Simulation summary

r²SCAN gives Sr4Sb2O [I4mm, no. 107] (uniaxially strained by -2% along [001]) a lowest optical-branch frequency at the BZ center (negative for an imaginary mode) of 54.88 cm⁻¹, a ⟨ε_∞⟩ of 7.190 and a zero-frequency electronic refractive index (directional average) of 2.681. PBEsol gives ordered Sn0.5Si0.5O2 [Cmmm, no. 65] (+1.5% [001]/[010] shear strain) a lowest optical-branch frequency at the BZ center (negative for an imaginary mode) of 135.3 cm⁻¹, a directionally averaged lattice thermal conductivity κ_L at 300 K of 29.07 W/m-K and an orientation-averaged phonon thermal conductivity at 300 K for isotopically pure material of 30.26 W/m-K. r²SCAN gives PbSnSeS [Pmm2] (+3% biaxial strain in the (100) plane, other dimensions held) a lowest optical-branch frequency at the BZ center (negative for an imaginary mode) of -129.4 cm⁻¹. r2SCAN+D3(BJ) predicts that Zr3SeTe5 [P3m1, no. 156] (biaxially strained by -0.8% in the (0001) plane) has a lowest optical-branch frequency at the BZ center (negative for an imaginary mode) of 20.44 cm⁻¹. r²SCAN predicts that Hf4AlN4 [I4/m, no. 87] has a lowest optical-branch frequency at the BZ center (negative for an imaginary mode) of 107.4 cm⁻¹. PBEsol predicts that NiIrW2 [Pmm2, no. 25] (uniaxially strained by +3% along [100]) has a lowest optical-branch frequency at the BZ center (negative for an imaginary mode) of 94.66 cm⁻¹. PET-OMat-S+D3(BJ) (machine-learned potential) predicts that ordered Cd0.75Zn0.25Te [Amm2, no. 38] has a lowest optical-branch frequency at the BZ center (negative for an imaginary mode) of 16.09 cm⁻¹. PBEsol predicts that RuWP2 [P63/mmc] has a lowest optical-branch frequency at the BZ center (negative for an imaginary mode) of 96.90 cm⁻¹. PBEsol predicts that ordered HgSe0.5Te0.5 [R3m, no. 160] (biaxially strained by +1.5% in the (11-20) plane) has a lowest optical-branch frequency at the BZ center (negative for an imaginary mode) of 18.88 cm⁻¹. r²SCAN gives Ru2Al2Ge [P-3m1] (on the lattice of Co2Al2Ge) a lowest optical-branch frequency at the BZ center (negative for an imaginary mode) of 109.8 cm⁻¹. HSE06 predicts that Zn5HgS4Te2 [R3, no. 146] has a lowest optical-branch frequency at the BZ center (negative for an imaginary mode) of 42.62 cm⁻¹. PBEsol gives YAgSSe [R3m, no. 160] a lowest optical-branch frequency at the BZ center (negative for an imaginary mode) of 51.76 cm⁻¹, a ⟨ε_∞⟩ of 9.227 and a zero-frequency electronic refractive index (directional average) of 3.038. HSE06 predicts that ZnRh2Mo [P4/mmm, no. 123] has a lowest optical-branch frequency at the BZ center (negative for an imaginary mode) of 136.2 cm⁻¹. PBEsol predicts that InScLa2O6 [R-3, no. 148] has a lowest optical-branch frequency at the BZ center (negative for an imaginary mode) of -75.65 cm⁻¹. GFN1-xTB (tight binding) gives PbTe [P6_3/mmc, no. 194] (biaxially strained by -2.4% in the (11-20) plane) a lowest optical-branch frequency at the BZ center (negative for an imaginary mode) of 58.25 cm⁻¹. PET-OMat-S (machine-learned potential) gives TlKGeCl6 [F-43m, no. 216] (in the unit cell of CsKGeCl6) a lowest optical-branch frequency at the BZ center (negative for an imaginary mode) of -33.94 cm⁻¹. HSE06+D3(BJ) gives NiPtO4 [P2/m, no. 10] a lowest optical-branch frequency at the BZ center (negative for an imaginary mode) of 211.3 cm⁻¹. r²SCAN gives AuY [Cmcm, no. 63] (in the unit cell of YPd) a lowest optical-branch frequency at the BZ center (negative for an imaginary mode) of 76.56 cm⁻¹. r²SCAN predicts that Pd6CuAu2Zn3 [Cmmm] (at 10 GPa) has a lowest optical-branch frequency at the BZ center (negative for an imaginary mode) of 81.04 cm⁻¹. PBEsol gives ordered In0.25Ga0.5Al0.25As [Pmm2, no. 25] a lowest optical-branch frequency at the BZ center (negative for an imaginary mode) of 51.99 cm⁻¹. PBEsol predicts that GaAl3InCuO8 [R3m, no. 160] (-1.5% biaxial strain parallel to (0001), zero out-of-plane strain) has a lowest optical-branch frequency at the BZ center (negative for an imaginary mode) of 91.71 cm⁻¹. r²SCAN predicts that YBaSe2F [P4/mmm, no. 123] (biaxially strained by -1% in the (001) plane) has a lowest optical-branch frequency at the BZ center (negative for an imaginary mode) of 47.03 cm⁻¹, a ⟨ε_∞⟩ of 5.061, a zero-frequency electronic refractive index (directional average) of 2.250 and a linear birefringence (e-ray index minus o-ray index) of -0.319. PET-MAD-S 1.6 (machine-learned potential) gives AuPtLaAl [R3m, no. 160] a lowest optical-branch frequency at the BZ center (negative for an imaginary mode) of 91.31 cm⁻¹. PBEsol gives AlPtCa [P4/nmm, no. 129] a lowest optical-branch frequency at the BZ center (negative for an imaginary mode) of 84.36 cm⁻¹, a basal-plane resistivity due to electron-phonon scattering at 300 K of 10.31 μΩ·cm, a phonon-limited resistivity along the c axis at 300 K of 46.75 μΩ·cm, an electron-phonon interaction constant lambda of 0.330 and an average distance an electron travels between collisions at 300 K of 9.028 nm. PBEsol gives In7N2P5 [R3m, no. 160] a lowest optical-branch frequency at the BZ center (negative for an imaginary mode) of 28.96 cm⁻¹. vdW-DF predicts that AgSn2 [Fm-3m] (-1.6% biaxial strain in the (111) plane) has a lowest optical-branch frequency at the BZ center (negative for an imaginary mode) of 64.70 cm⁻¹. PBEsol predicts that ordered Mg0.4Zn0.6S0.8Te0.2 [R3m, no. 160] has a lowest optical-branch frequency at the BZ center (negative for an imaginary mode) of 24.09 cm⁻¹. MACE-MPA-0 (machine-learned potential) gives pyrochlore V2Lu2O7 [Fd-3m, no. 227] (uniaxially strained by -1.2% along [110]) a lowest optical-branch frequency at the BZ center (negative for an imaginary mode) of 44.51 cm⁻¹. EAM (force field) predicts that AlCu2Ti [Fm-3m, no. 225] (biaxially strained by -0.8% in the (001) plane) has a lowest optical-branch frequency at the BZ center (negative for an imaginary mode) of 150.7 cm⁻¹. MACE-MPA-0 (machine-learned potential) predicts that Be2Hg2ZnS5 [I-4m2] has a lowest optical-branch frequency at the BZ center (negative for an imaginary mode) of 28.08 cm⁻¹. HISS gives Zn3TeN4 [I-42m, no. 121] a lowest optical-branch frequency at the BZ center (negative for an imaginary mode) of 160.5 cm⁻¹. PET-OMAD-S (machine-learned potential) predicts that Sn2AsI [R-3m] has a lowest optical-branch frequency at the BZ center (negative for an imaginary mode) of 45.62 cm⁻¹.